DFT results

Task: estimate the r2SCAN+rVV10 result for HCl adsorbed on bare monoclinic ZrO2(-111) (coverage 0.75 per nm², reacted: split into Cl (on Zr) and H (on O), 1 Cl-H bond opened).
Answer: nonlocal vdW term of the adsorption energy -0.22 eV

Q: What does r2SCAN+rVV10 give for Cl<sub>2</sub> adsorbed on the clean Mo(110) surface (coverage 0.89 per nm², reacted: split into 2 × Cl (on Mo), 1 Cl-Cl bond opened)?
A: The nonlocal vdW term of the adsorption energy is -0.33 eV.

Task: estimate the r2SCAN+rVV10 result for Cl<sub>2</sub>/Cu<sub>2</sub>O(111), clean surface (coverage 0.81 per nm², reacted: split into 2 × Cl (on Cu), 1 Cl-Cl bond opened) (remark: the gap nearly closes, so it's sensitive to the cell and method; distant slab atoms move, so it may depend on the cell's size; the surface is metastable, as it has a lower form).
Answer: nonlocal vdW term of the adsorption energy -0.21 eV

Task: estimate the r2SCAN+rVV10 result for octafluorocyclobutane adsorbed on bare cubic TaN(100), distorted (coverage 0.65 per nm², reacted: split into C4F6 (on Ta) and 2 × F (on Ta), 2 C-F bonds opened) (remark: the thin slab distorts; the surface is metastable, as it has a lower form).
Answer: nonlocal vdW term of the adsorption energy -0.48 eV

Q: What does r2SCAN+rVV10 give for SiH<sub>2</sub> adsorbed on the clean Ir(111) surface (coverage 0.98 per nm², reacted: split into SiH (on Ir) and H (on Ir), 1 Si-H bond opened)?
A: The nonlocal vdW term of the adsorption energy is -0.26 eV.

Task: estimate the r2SCAN+rVV10 result for SiBr<sub>4</sub> adsorbed on the clean W(110) surface (coverage 0.88 per nm², reacted: split into SiBr (on W) and 3 × Br (on W), 3 Br-Si bonds opened).
Answer: nonlocal vdW term of the adsorption energy -0.89 eV

Q: What does r2SCAN+rVV10 give for atomic H adsorbed on fluorinated bixbyite Y2O3(111), with 9.3 F per nm² (coverage of 0.52 × 10¹⁴ cm⁻²) (remark: a self-trapped state could be lower; the gap nearly closes, so it's sensitive to the cell and method; one of several forms of this termination)?
A: The nonlocal vdW term of the adsorption energy is -0.10 eV, the change in zero-point energy upon adsorption is 0.30 eV and the highest normal-mode wavenumber of the adsorbate in the harmonic approximation is 3691 cm-1.

Task: estimate the r2SCAN+rVV10 result for XeF<sub>2</sub> adsorbed on a β-Si<sub>3</sub>N<sub>4</sub>(0001) surface terminated with 6.0 NH<sub>2</sub> nm⁻² and 6.0 NH nm⁻² (coverage 0.67 per nm², reacted: split into Xe (unbound), F (unbound) and F (on Si), 2 Xe-F bonds opened).
Answer: nonlocal vdW term of the adsorption energy -0.22 eV